10H-SiC (P3m1, #156), +1% strain applied along the [0001] axis
functional: r2SCAN
calculated smallest direct gap: 3.525 eV
expt.: unstrained SiC (cubic, F-43m): smallest direct gap 6.0 eV (300 K)

wulfenite (PbMoO₄), under an applied pressure of 12 GPa
functional: HSE06
calculated smallest direct gap: 3.096 eV

LuVO4 (P2/c)
functional: TPSSh
calculated smallest direct gap: 2.961 eV
expt.: LuVO4 (I41/amd): band gap 3.8 eV (single crystal)

wurtzite BeS
functional: HSEsol
calculated smallest direct gap: 6.162 eV

rhombohedral Cd₃Be₂Se₂Te₃ (R3m, #160)
functional: HSE06
calculated smallest direct gap: 1.289 eV

RbLiCaSe2 (I-4m2)
functional: LDA
calculated smallest direct gap: 2.541 eV

trigonal SrSbPO₆ (P312, #149), in the unit cell of SrSbAsO₆
functional: PBEsol
calculated smallest direct gap: 2.909 eV

SnGeO4 (Cmmm), -1.5% biaxial strain in the (001) plane
functional: GW (G0W0@HSE06)
calculated smallest direct gap: 3.894 eV

rhombohedral Pb₃GeS₄ (R3̄m, #166), in the unit cell of Pb₃SnS₄
functional: HSEsol+SOC
calculated smallest direct gap: 0.421 eV

rhombohedral MgCN₂ (R3̄m, #166), +3% strain applied along the [0001] axis
functional: LDA
calculated smallest direct gap: 4.394 eV

orthorhombic InScO₃ (Imma, #74)
functional: r2SCAN
calculated smallest direct gap: 1.961 eV

hexagonal PtS₂ (P6₃mc, #186), under biaxial strain of -0.8% in the (0001) plane
functional: HSE06+D3(BJ)
calculated smallest direct gap: 1.942 eV